Simulation summary

Sc3SiC (Pm-3m), In_Si, substitution level 1/7 / DFT (r2SCAN) / lattice constant a: 4.436 Å / average bond length at the dopant site (12 nearest neighbors): 3.174 Å / change in average atomic volume: 1.180 %
Cr2TeO6 (P4_2/mnm), (001) surface, film thickness 9.1 Å / DFT-PBEsol / surface energy σ: 0.7 J m⁻²